When Pd₂Y (space group No. 227) is calculated with PET-OMat-S (machine-learned potential), the VRH shear modulus G is 41.35 GPa, the Hill-averaged Young's modulus is 110.7 GPa, the C11 is 153.6 GPa, the C12 is 94.77 GPa, the C44 is 51.97 GPa and the Voigt-Reuss-Hill Poisson ratio ν_VRH is 0.339.
We ran MACE-MPA-0 (machine-learned potential) on Al₄RhCo₅WTi (space group No. 47) and found that its VRH shear modulus G is 51.19 GPa, its Hill-averaged Young's modulus is 141.7 GPa, its Voigt-Reuss-Hill Poisson ratio ν_VRH is 0.384, its longitudinal sound speed in the polycrystalline material is 5.809 km/s, its transverse sound velocity vt of the polycrystalline aggregate is 2.522 km/s and its elastic-constant Debye temperature TD is 363.7 K.
When columbium is calculated with CHGNet 0.3.0 (machine-learned potential), the VRH shear modulus G is 9.63 GPa, the Hill-averaged Young's modulus is 28.21 GPa, the C11 is 163.5 GPa, the C12 is 116.0 GPa, the C44 is 4.72 GPa and the Voigt-Reuss-Hill Poisson ratio ν_VRH is 0.464. In experiments on it, the shear modulus is 37 GPa, the Young's modulus is 103.07 GPa (298 K), the C11 is 247 GPa (single crystal, 300 K), the C12 is 139 GPa (bcc, single crystal), the C44 is 29.3 GPa (single crystal, 298 K) and the Poisson's ratio is 0.38 (annealed).
We ran MACE-MPA-0 (machine-learned potential) on indium mononitride (space group No. 136) and found that its VRH shear modulus G is 45.25 GPa, its Hill-averaged Young's modulus is 119.4 GPa, its C11 is 155.8 GPa, its C12 is 77.88 GPa, its C13 is 81.99 GPa and its C33 is 205.5 GPa.